Cu<sub>2</sub>RuO<sub>3</sub> (P-1, No. 2) by r2SCAN meta-GGA → calculated band gap 0.22 eV